First-principles data

compound & functional & distance to the nearest Al atom (at the step's foot) [Å] & magnitude of its Hirshfeld spin moment (at the step's foot) [μB] \\
\hline
isolated Bi adatom at a close-packed step edge of Al(100) & r²SCAN+rVV10 & 2.88 & 0.00 \\